First-principles data

the reaction Ru(Me-amd)2(CO)2(g) + 6 Al(CH3CH(CH2)CH3)3(g) → RuAl6(s) + 6 CH3CH(CH3)CH3(g) + 25/2 CH3C(CH2)CH3(g) + 2 CH3CHNCH3(g) + 2 CO(g) + 2 NH3(g), Me-amd: N,N'-dimethylacetamidinate by RPBE//rev-vdW-DF2 (remark: this method missed its lab check, putting depositions too far uphill) => electronic reaction energy -2.16 eV, reaction free energy with each gas at 1 bar (200 °C) -15.78 eV, reaction free energy with each gas at 1 bar (300 °C) -18.41 eV, reaction free energy with each gas at 1 bar (400 °C) -21.01 eV
reaction Ir(EtCp)(CO)2(g) + 1/2 H2O2(g) → Ir(s) + cyclo[C(CHCH3)CHCHCHCH](g) + 2 CO(g) + H2O(g) by optB88-vdW//rev-vdW-DF2 (remark: this method missed its lab check, putting depositions too far uphill) => electronic reaction energy 0.59 eV, reaction free energy with each gas at 1 bar (200 °C) -1.41 eV, reaction free energy with each gas at 1 bar (300 °C) -1.78 eV, reaction free energy with each gas at 1 bar (400 °C) -2.15 eV
reaction 1/2 [NiCl2]2(g) + 6 SiH2I2(g) → NiSi2(s) + 3 SiI4(g) + SiCl2(g) + 6 H2(g) by optB88-vdW//rev-vdW-DF2 (remark: this method missed its lab check, putting depositions too far uphill) => electronic reaction energy -2.13 eV, reaction free energy with each gas at 1 bar (200 °C) -3.53 eV, reaction free energy with each gas at 1 bar (300 °C) -3.78 eV, reaction free energy with each gas at 1 bar (400 °C) -4.04 eV
reaction 1/2 IrAl(s) + Al(CH3)3(g) → 1/2 IrAl3(s) + 3/4 C(s) + 9/4 CH4(g) by r2SCAN+rVV10//rev-vdW-DF2 (remark: this method missed its lab check, putting depositions too far uphill) => electronic reaction energy -1.73 eV, reaction free energy with each gas at 1 bar (200 °C) -2.08 eV, reaction free energy with each gas at 1 bar (300 °C) -2.16 eV, reaction free energy with each gas at 1 bar (400 °C) -2.23 eV
reaction Ru(PhEt)(chd)(g) + 10 H2(g) → Ru(s) + C6H6(g) + 8 CH4(g), PhEt: ethylbenzene, chd: 1,3-cyclohexadiene by RPBE//rev-vdW-DF2 (remark: this method missed its lab check, putting depositions too far uphill) => electronic reaction energy -9.87 eV, reaction free energy with each gas at 1 bar (200 °C) -8.01 eV, reaction free energy with each gas at 1 bar (300 °C) -7.90 eV, reaction free energy with each gas at 1 bar (400 °C) -7.76 eV
reaction Co(Me-amd)2(g) + 4/3 AlH(CH3)2(g) → CoAl(s) + 1/3 AlH2(Me-amd)(g) + 5/3 CH3CN(g) + 13/6 C2H4(g) + 5/3 HCN(g) + 25/6 H2(g), Me-amd: N,N'-dimethylacetamidinate by optB88-vdW//rev-vdW-DF2 (remark: this method missed its lab check, putting depositions too far uphill) => electronic reaction energy 3.22 eV, reaction free energy with each gas at 1 bar (200 °C) -2.34 eV, reaction free energy with each gas at 1 bar (300 °C) -3.29 eV, reaction free energy with each gas at 1 bar (400 °C) -4.24 eV
the reaction 2 IrF6(g) + 15 AlH(CH3)2(g) → Ir2Al9(s) + 6 Al(CH3)F2(g) + 9 CH3(g) + 15 CH4(g) by optB88-vdW//rev-vdW-DF2 (remark: this method missed its lab check, putting depositions too far uphill) => electronic reaction energy -33.82 eV, reaction free energy with each gas at 1 bar (200 °C) -38.53 eV, reaction free energy with each gas at 1 bar (300 °C) -39.69 eV, reaction free energy with each gas at 1 bar (400 °C) -40.77 eV
the reaction Mo(C6H6)2(g) + 6 CH3CH2OH(g) → Mo(s) + 6 CH3CHO(g) + 6 C2H4(g) by rev-vdW-DF2 (remark: this method missed its lab check, putting depositions too far uphill) => electronic reaction energy 5.20 eV, reaction free energy with each gas at 1 bar (200 °C) 0.02 eV, reaction free energy with each gas at 1 bar (300 °C) -0.90 eV, reaction free energy with each gas at 1 bar (400 °C) -1.81 eV
reaction 2 NiCp2(g) + 3/2 SiH3Cl(g) → Ni2Si(s) + 4 CpH(g) + 1/2 SiHCl3(g) by rev-vdW-DF2 (remark: this method missed its lab check, putting depositions too far uphill) => electronic reaction energy -3.73 eV, reaction free energy with each gas at 1 bar (200 °C) -4.17 eV, reaction free energy with each gas at 1 bar (300 °C) -4.31 eV, reaction free energy with each gas at 1 bar (400 °C) -4.43 eV
reaction IrCp(CO)2(g) + Al(CH3)3(g) + H2(g) → IrAl(s) + CpH(g) + 1/3 C2H2(g) + 2 CO(g) + 7/3 CH4(g) by optB88-vdW//rev-vdW-DF2 (remark: this method missed its lab check, putting depositions too far uphill) => electronic reaction energy -1.13 eV, reaction free energy with each gas at 1 bar (200 °C) -2.56 eV, reaction free energy with each gas at 1 bar (300 °C) -2.87 eV, reaction free energy with each gas at 1 bar (400 °C) -3.16 eV
the reaction 3 CuAl2(s) + Al(CH3)3(g) → Al4C3(s) + 3 CuAl(s) + 9/2 H2(g) by optB88-vdW//rev-vdW-DF2 (remark: this method missed its lab check, putting depositions too far uphill) => electronic reaction energy -0.52 eV, reaction free energy with each gas at 1 bar (200 °C) -2.57 eV, reaction free energy with each gas at 1 bar (300 °C) -2.83 eV, reaction free energy with each gas at 1 bar (400 °C) -3.10 eV
Rh(CH₂CHCH₂)₃(g) + 3/2 CH₃CH(CH₃)OH(g) → Rh(s) + 3/2 CH₃C(CH₃)O(g) + 3 CH₃CHCH₂(g) by rev-vdW-DF2 (remark: this method missed its lab check, putting depositions too far uphill) => electronic reaction energy -0.84 eV, reaction free energy with each gas at 1 bar (200 °C) -2.90 eV, reaction free energy with each gas at 1 bar (300 °C) -3.30 eV, reaction free energy with each gas at 1 bar (400 °C) -3.69 eV